DFT results

## an O vacancy with added H near the interface of amorphous Al2O3 on amorphous SiO2, 2.6 Å into the amorphous Al2O3 from interface 1
TASK results
remark: one site in one model; a metastable level in HSE06; includes a wider rearrangement of the stack; an unsure charge correction; the same calculation in HSE06 missed its lab check
0/-1 trap level above the valence band edge of amorphous Al$_2$O$_3$: 3.86 eV